Simulation summary

rhombohedral Hf2PtSe6 (R-3, #148) / rev-vdW-DF2 / volume per atom 24 Å3/atom
tetragonal AgMg5 (I4/mcm, #140) / HSE06 / volume per atom 23 Å3/atom